Simulation summary

With r2SCAN+rVV10, we obtain for zirconium cobalt nickel silicide (Zr2CoNi3Si4) (C222) a density of states N(E) averaged over approximately E_F ± 0.4 eV of 0.462 states/eV per atom, a spin polarization near E_F of 0.42 % and a largest on-site spin moment of 1.038 μ_B.

Calculations on a neutral Ti-on-Zr antisite defect (TiZr) in Zr-Ti compound ZrTi2 (P6/mmm) (36-atom cell) with DFT-PBEsol yield a density of states N(E) averaged over approximately E_F ± 0.4 eV of 1.153 states/eV per atom.

Calculations on a freestanding sheet of YCBr with DFT-PBEsol yield a density of states N(E) averaged over approximately E_F ± 0.4 eV of 0.244 states/eV per atom.

With DFT-r2SCAN, we obtain for hafnium tantalum carbide (HfTaC2) (P4/mmm) a density of states N(E) averaged over approximately E_F ± 0.4 eV of 0.220 states/eV per atom.

With DFT-PBE, we obtain for Sb substituting for Ge in Si2CGe (P3m1) (1 in 9) a density of states N(E) averaged over approximately E_F ± 0.4 eV of 0.213 states/eV per atom.

Calculations on TiMoS4 (P-6m2) with DFT (LDA) yield a density of states N(E) averaged over approximately E_F ± 0.4 eV of 0.228 states/eV per atom.

Calculations on W on the Ti site (WTi) in HfTiCN (P4/mmm) (1 in 8) with DFT-PBE yield a density of states N(E) averaged over approximately E_F ± 0.4 eV of 0.312 states/eV per atom.

Calculations on As on the Ge site (AsGe) in GeSi4C (P3m1) (1 in 4) with GFN1-xTB (tight binding) yield a density of states N(E) averaged over approximately E_F ± 0.4 eV of 0.207 states/eV per atom.

With DFT (LDA), we obtain for a neutral Ti vacancy (VTi) in Ti (titanium) (Fm-3m) (27-atom cell) a density of states N(E) averaged over approximately E_F ± 0.4 eV of 1.583 states/eV per atom.

With DFT-PBE, we obtain for the neutral Mo vacancy (VMo) (site 1 of 2) in niobium molybdenum nitride (NbMoN2) (P3m1) (32-atom cell) a density of states N(E) averaged over approximately E_F ± 0.4 eV of 0.374 states/eV per atom.

Calculations on Pb on the Ti site (PbTi) in Ti-Ta-Mo compound TiTaMo6 (P4/mmm) (1 in 4) with MS2 yield a density of states N(E) averaged over approximately E_F ± 0.4 eV of 0.688 states/eV per atom.

With DFT-PBEsol, we obtain for hafnium zirconium nickel germanide (Hf2Zr2Ni7Ge6) (Fmmm) a density of states N(E) averaged over approximately E_F ± 0.4 eV of 0.747 states/eV per atom.

Calculations on the Ir-Co-Ni-Al compound IrCoNiAl3 (P4mm) with DFT-PBE yield a density of states N(E) averaged over approximately E_F ± 0.4 eV of 0.384 states/eV per atom, a spin polarization near E_F of 11.95 % and a largest on-site spin moment of 0.516 μ_B.

With DFT-PBE, we obtain for a neutral Ni-on-Si antisite defect (Ni_Si) in vanadium nickel silicide (VNiSi) (F-43m) (24-atom cell) (remark: doubtful) a density of states N(E) averaged over approximately E_F ± 0.4 eV of 0.779 states/eV per atom and a spin polarization near E_F of 40.86 %.

Calculations on Pb on the Hf site (PbHf) (next to 3 C and 3 N) in Hf2CrCN2 (P3m1) (12.5% Pb) with AM05 yield a density of states N(E) averaged over approximately E_F ± 0.4 eV of 0.319 states/eV per atom, a spin polarization near E_F of 4.64 %, a net magnetic moment of the simulation cell (spin only) of 9.024 μ_B and a largest on-site spin moment of 2.292 μ_B.

Calculations on the neutral Al vacancy (VAl) (8-fold site) in Ir-Cu-Al compound IrCu2Al3 (Cmmm) (24-atom cell) with DFT (LDA) yield a density of states N(E) averaged over approximately E_F ± 0.4 eV of 0.245 states/eV per atom.